Computed values

| crystal | case | method | remark | electron affinity [eV] |
|---|---|---|---|---|
| Mo<sub>2</sub>S<sub>2</sub>SeTe | two-dimensional crystal | mTASK | doubtful | 3.36 |